DFT results

- Mg5Ag5Ga2 [C2/m]: r²SCAN interband imaginary permittivity ε″ at 3 eV 8.1, interband imaginary permittivity ε″ at 5 eV 2.2
- Ni2PtGe [Cmcm]: r²SCAN interband imaginary permittivity ε″ at 0.5 eV 63, interband imaginary permittivity ε″ at 0.75 eV 48, interband imaginary permittivity ε″ at 1 eV 33, interband imaginary permittivity ε″ at 1.25 eV 26, interband imaginary permittivity ε″ at 1.5 eV 23, interband imaginary permittivity ε″ at 2 eV 18
- RhPtAgSn [F-43m]: r²SCAN interband imaginary permittivity ε″ at 0.5 eV 33, interband imaginary permittivity ε″ at 0.75 eV 23, interband imaginary permittivity ε″ at 1 eV 19, interband imaginary permittivity ε″ at 1.25 eV 16, interband imaginary permittivity ε″ at 1.5 eV 15, interband imaginary permittivity ε″ at 2 eV 13
- Sc5CO5 [C2/m]: r²SCAN interband imaginary permittivity ε″ at 0.5 eV 2.4, interband imaginary permittivity ε″ at 0.75 eV 0.67, interband imaginary permittivity ε″ at 1 eV 0.46, interband imaginary permittivity ε″ at 1.25 eV 2.3, interband imaginary permittivity ε″ at 1.5 eV 1.2, interband imaginary permittivity ε″ at 2 eV 0.95
- HfCuZn [Immm]: r²SCAN interband imaginary permittivity ε″ at 3 eV 9.3, interband imaginary permittivity ε″ at 5 eV 8.2
- CaCo4Si6 [I-42m]: r²SCAN interband imaginary permittivity ε″ at 0.5 eV 31, interband imaginary permittivity ε″ at 0.75 eV 15, interband imaginary permittivity ε″ at 1 eV 5.7, interband imaginary permittivity ε″ at 1.25 eV 5.5, interband imaginary permittivity ε″ at 1.5 eV 9.5, interband imaginary permittivity ε″ at 2 eV 16
- CoRuRh2 [P4/mmm]: r²SCAN interband imaginary permittivity ε″ at 0.5 eV 131, interband imaginary permittivity ε″ at 0.75 eV 122, interband imaginary permittivity ε″ at 1 eV 94, interband imaginary permittivity ε″ at 1.25 eV 74, interband imaginary permittivity ε″ at 1.5 eV 56, interband imaginary permittivity ε″ at 2 eV 35
- BaBiSb [P21/m]: r2SCAN+rVV10 interband imaginary permittivity ε″ at 3 eV 12, interband imaginary permittivity ε″ at 5 eV 7.1
- TiBi [P4/nmm]: r2SCAN+rVV10 interband imaginary permittivity ε″ at 3 eV 17, interband imaginary permittivity ε″ at 5 eV 9.4
- La3Pd4Ga7 [C2/m]: r²SCAN interband imaginary permittivity ε″ at 0.5 eV 82, interband imaginary permittivity ε″ at 0.75 eV 59, interband imaginary permittivity ε″ at 1 eV 49, interband imaginary permittivity ε″ at 1.25 eV 40, interband imaginary permittivity ε″ at 1.5 eV 36, interband imaginary permittivity ε″ at 2 eV 22
- Y5AuGa2 [I4/mcm]: r²SCAN interband imaginary permittivity ε″ at 0.5 eV 72, interband imaginary permittivity ε″ at 0.75 eV 45, interband imaginary permittivity ε″ at 1 eV 36, interband imaginary permittivity ε″ at 1.25 eV 28, interband imaginary permittivity ε″ at 1.5 eV 26, interband imaginary permittivity ε″ at 2 eV 12
- Y2GeSi [P21/m]: r²SCAN interband imaginary permittivity ε″ at 0.5 eV 9.3, interband imaginary permittivity ε″ at 0.75 eV 21, interband imaginary permittivity ε″ at 1 eV 20, interband imaginary permittivity ε″ at 1.25 eV 15, interband imaginary permittivity ε″ at 1.5 eV 13, interband imaginary permittivity ε″ at 2 eV 12
- Ru4Rh3Pt2 [C2/m]: r²SCAN interband imaginary permittivity ε″ at 3 eV 18, interband imaginary permittivity ε″ at 5 eV 4.3
- Pd2PtSi [Fmmm]: r²SCAN interband imaginary permittivity ε″ at 0.5 eV 56, interband imaginary permittivity ε″ at 0.75 eV 49, interband imaginary permittivity ε″ at 1 eV 44, interband imaginary permittivity ε″ at 1.25 eV 34, interband imaginary permittivity ε″ at 1.5 eV 30, interband imaginary permittivity ε″ at 2 eV 28
- Mg2Ag3Zn2 [C2/m]: r²SCAN interband imaginary permittivity ε″ at 0.5 eV 75, interband imaginary permittivity ε″ at 0.75 eV 54, interband imaginary permittivity ε″ at 1 eV 26, interband imaginary permittivity ε″ at 1.25 eV 14, interband imaginary permittivity ε″ at 1.5 eV 13, interband imaginary permittivity ε″ at 2 eV 19
- Y3Au3Ga8 [C2/m]: r²SCAN interband imaginary permittivity ε″ at 3 eV 17, interband imaginary permittivity ε″ at 5 eV 7.0
- Ni7As2Te [I4/mmm]: r²SCAN interband imaginary permittivity ε″ at 0.5 eV 106, interband imaginary permittivity ε″ at 0.75 eV 35, interband imaginary permittivity ε″ at 1 eV 28, interband imaginary permittivity ε″ at 1.25 eV 22, interband imaginary permittivity ε″ at 1.5 eV 19, interband imaginary permittivity ε″ at 2 eV 15
- NdMgCu4 [F-43m]: r²SCAN interband imaginary permittivity ε″ at 3 eV 9.7, interband imaginary permittivity ε″ at 5 eV 6.7
- TiTa3C4 [Pm-3m]: r²SCAN interband imaginary permittivity ε″ at 0.5 eV 16, interband imaginary permittivity ε″ at 0.75 eV 9.0, interband imaginary permittivity ε″ at 1 eV 8.8, interband imaginary permittivity ε″ at 1.25 eV 8.0, interband imaginary permittivity ε″ at 1.5 eV 8.2, interband imaginary permittivity ε″ at 2 eV 7.7
- Ti5P3 [P63/mcm]: r²SCAN interband imaginary permittivity ε″ at 0.5 eV 68, interband imaginary permittivity ε″ at 0.75 eV 49, interband imaginary permittivity ε″ at 1 eV 41, interband imaginary permittivity ε″ at 1.25 eV 36, interband imaginary permittivity ε″ at 1.5 eV 31, interband imaginary permittivity ε″ at 2 eV 20
- Sr3In2 [C2/c]: r²SCAN interband imaginary permittivity ε″ at 0.5 eV 34, interband imaginary permittivity ε″ at 0.75 eV 28, interband imaginary permittivity ε″ at 1 eV 28, interband imaginary permittivity ε″ at 1.25 eV 35, interband imaginary permittivity ε″ at 1.5 eV 21, interband imaginary permittivity ε″ at 2 eV 10
- FeCoPd4 [P4/mmm]: r²SCAN interband imaginary permittivity ε″ at 3 eV 13, interband imaginary permittivity ε″ at 5 eV 5.2
- Hf4Ga3Al [Pmm2]: r²SCAN interband imaginary permittivity ε″ at 3 eV 12, interband imaginary permittivity ε″ at 5 eV 10
- CaRhZn [Imma]: r²SCAN interband imaginary permittivity ε″ at 0.5 eV 61, interband imaginary permittivity ε″ at 0.75 eV 52, interband imaginary permittivity ε″ at 1 eV 37, interband imaginary permittivity ε″ at 1.25 eV 29, interband imaginary permittivity ε″ at 1.5 eV 24, interband imaginary permittivity ε″ at 2 eV 16